DFT results

compound  space group  system  method  remark  result
YBiO₄ (yttrium bismuth oxide)  I4₁/amd  -  LDA+U  doubtful  hole mass (harmonic mean over directions) 1.870 m_e
Mn-Fe-Ni compound Mn₃FeNi₂  P4/mmm  -  LDA (VWN)  -  calculated band gap 0.00 eV
Co-Sn-Al compound CoSnAl₂  Cmcm  -  HSE  -  volume 15.7 Å³ per atom
Ru-Co-Au compound Ru₄CoAu₄  I4/mmm  -3.6% biaxial strain in the (100) plane  optB88-vdW  -  density of states within about 0.2 eV of the Fermi level 1.167 states/eV per atom; spin polarisation near the Fermi level -19.98 %; largest spin moment on one atom 1.731 μB